When orthorhombic AsGaO4 [#65] (on the lattice of AlAsO4) is calculated with ωB97X, the calculated smallest direct gap is 8.809 eV.